Q: What does r²SCAN+SOC give for SrAuSF (P4/nmm)?
A: The ΔH_f is -2.1 eV per atom.

Task: estimate the LDA result for W3Mo5 (Im-3m).
Answer: ΔH_f 0.0 eV per atom